Simulation summary

gaseous NiClBr, name: bromochloronickel by ωB97M-V//ωB97X-D3(BJ) → Ni 3d share of the extra electron's orbital in the relaxed anion 88 %, Br 4p share of the extra electron's orbital in the relaxed anion 6 %, Cl 3p share of the extra electron's orbital in the relaxed anion 5 %, root-mean-square radius of the extra electron's orbital in the relaxed anion 1.1 Å
gaseous NiCl2(AsH3), name: (arsine)dichloronickel by ωB97M-V//ωB97X-D3(BJ) → Ni 3d share of the extra electron's orbital in the relaxed anion 90 %, Cl 3p share of the extra electron's orbital in the relaxed anion 9 %, root-mean-square radius of the extra electron's orbital in the relaxed anion 1.1 Å